DFT results

- ZrOsGe(11-21) surface in #189: r²SCAN γ_surf 1.83 J/m^2
- VFeAs2 in Pmc21: r²SCAN shear modulus G 70 GPa, Young modulus 166 GPa
- BaCaGaF7 in #14: r²SCAN volume per atom 13.9 Å³/atom
- Zr3Ge in P42/n: r²SCAN elongation ratio of the Wulff shape 1.01, particle flatness (Wulff model) 1, proportion of the equilibrium particle surface occupied by the dominant facet type 20 %, average surface energy of the equilibrium crystal shape 1.827 J/m^2, 5 nm particle formation energy -0.299 eV/atom, Wulff shape sphericity Ψ 0.97
- Sc2Pd(111) surface in #227: RPBE RPBE-calculated oxygen adsorption energy ΔE_O* -3.56 eV, *CO adsorption energy ΔE from RPBE -2.46 eV, DFT-RPBE adsorption energy of atomic oxygen minus that of CO -1.098 eV
- rock-salt barium monoxide: G0W0 with the Bethe-Salpeter equation (from r2SCAN) theoretical E_g^opt (G0W0+BSE) 3.51 eV, G0W0-BSE energy of the first direct exciton 3.51 eV, theoretical exciton binding energy included in the optical gap 0.34 eV; vs experiment: band gap = 3.98 eV (NaCl structure, 2 K, direct, at X)
- Sb5Se(110) surface in #44: r2SCAN+rVV10 work function Φ 4.32 eV
- MgVO2 in #166, point defect Va(O)^{0}, O-rich limit: r2SCAN+U ΔE_f 6.39 eV
- aluminium sulphide(0001) surface in #166: r2SCAN+rVV10 ionization potential (IP) 7.19 eV
- Ta2Ga in I4/mcm: r²SCAN volume per atom 16.8 Å³/atom
- shandite Rh3Sn2S2: r2SCAN+rVV10 shear modulus G 58 GPa, Young modulus 151 GPa
- CaMo5O8 in #14: HSE formation energy -1.96 eV/atom